Calculated properties

formula & symmetry & theory & result \\
\hline
Ce3(BO3)2Cl3 & P6_3/m & r2SCAN+U & spacing between the uppermost valence band and the next one of like spin 0.00 eV; energy offset to the valence-band maximum of the other spin channel 2.16 eV \\
Y4Cu6MnS10 & P-1 & r2SCAN & spacing between the uppermost valence band and the next one of like spin 0.01 eV \\
BaW(PO4)2 & C2/m & r2SCAN+U & spacing between the uppermost valence band and the next one of like spin 0.41 eV \\
CrTiO3(OH) & Pmc2_1 & r2SCAN+U & spacing between the uppermost valence band and the next one of like spin 0.23 eV \\
Tl3UGe2Te6 & C2/m & r2SCAN+rVV10 & spacing between the uppermost valence band and the next one of like spin 0.12 eV \\
Rb2NaCeCl6 & Fm-3m & r2SCAN+U & spacing between the uppermost valence band and the next one of like spin 2.30 eV; energy offset to the valence-band maximum of the other spin channel 2.31 eV \\
K3AgMnCl6 & R-3c & r2SCAN+U+rVV10 & spacing between the uppermost valence band and the next one of like spin 0.00 eV \\
double perovskite LiLa2OsO6 & - & r2SCAN & spacing between the uppermost valence band and the next one of like spin 0.07 eV \\
SrMnF5 & C2/c & r2SCAN+U & spacing between the uppermost valence band and the next one of like spin 1.26 eV \\
TlBiMn2Cl8 & P-1 & r2SCAN+U+rVV10 & spacing between the uppermost valence band and the next one of like spin 0.01 eV \\
Cs2Mn(CO3)2 & R-3m & r2SCAN+U & spacing between the uppermost valence band and the next one of like spin 0.06 eV \\
Sr2MnZrSe5 & Cmc2_1 & r2SCAN+rVV10 & spacing between the uppermost valence band and the next one of like spin 0.04 eV \\